InSbSe2(11-20) (space group R-3m) (t_film = 14.6 Å) was studied in r²SCAN, where its mean distance to the nearest neighbour equals 2.847 Å, its distance between the film's outermost nuclei equals 12.98 Å and its shortest distance between two atoms equals 2.685 Å.
LaAuAs(11-20) (space group P3m1) (t_film = 4.4 Å) was studied in PBEsol, where its mean distance to the nearest neighbour equals 2.770 Å, its distance between the film's outermost nuclei equals 2.598 Å and its shortest distance between two atoms equals 2.624 Å.
The (100) surface of In2Al3P2As3 (space group Imm2) (8.1 Å film) was studied in HSE06, where its mean distance to the nearest neighbour equals 2.436 Å, its distance between the film's outermost nuclei equals 6.958 Å and its shortest distance between two atoms equals 2.328 Å.
Mn6Ge2P(10-10) (space group P-62m) (t_film = 5.5 Å) was studied in r²SCAN, where its mean distance to the nearest neighbour equals 2.413 Å, its distance between the film's outermost nuclei equals 4.103 Å and its shortest distance between two atoms equals 2.322 Å.
The (11-20) surface of K2Pb2AsSb (space group P3m1) (4.4 Å film) was studied in HSE06, where its mean distance to the nearest neighbour equals 2.960 Å, its distance between the film's outermost nuclei equals 5.199 Å and its shortest distance between two atoms equals 2.671 Å.
Within r²SCAN, ScHfRhZn(110) (space group P4mm) (t_film = 4.6 Å) is found to have a mean distance to the nearest neighbour of 2.644 Å, a distance between the film's outermost nuclei of 2.409 Å and a shortest distance between two atoms of 2.535 Å.
Ag2GeSiS4(110) (space group Pmn21) (t_film = 10.3 Å) was studied in r²SCAN, where its mean distance to the nearest neighbour equals 2.258 Å, its distance between the film's outermost nuclei equals 9.881 Å and its shortest distance between two atoms equals 2.079 Å.
Within r²SCAN, body-centered cubic Na(111) (t_film = 4.8 Å) is found to have a mean distance to the nearest neighbour of 3.477 Å, a distance between the film's outermost nuclei of 3.504 Å and a shortest distance between two atoms of 3.450 Å.
RbScTe2(11-20) (space group P63/mmc) (t_film = 4.3 Å) was studied in HSE06, where its mean distance to the nearest neighbour equals 3.031 Å, its distance between the film's outermost nuclei equals 2.673 Å and its shortest distance between two atoms equals 2.802 Å.
Cu2FeAlO4(10-10) (space group P-3m1) (t_film = 12.2 Å) was studied in r²SCAN, where its mean distance to the nearest neighbour equals 1.856 Å, its distance between the film's outermost nuclei equals 12.08 Å and its shortest distance between two atoms equals 1.811 Å.
AcZn2VN4(100) (space group I-42m) (t_film = 13.4 Å) was studied in HSE06, where its mean distance to the nearest neighbour equals 1.950 Å, its distance between the film's outermost nuclei equals 12.67 Å and its shortest distance between two atoms equals 1.772 Å.
MgGa2SiAs4(100) (space group I-42m) (t_film = 11.5 Å) was studied in r²SCAN, where its mean distance to the nearest neighbour equals 2.422 Å, its distance between the film's outermost nuclei equals 11.37 Å and its shortest distance between two atoms equals 2.344 Å.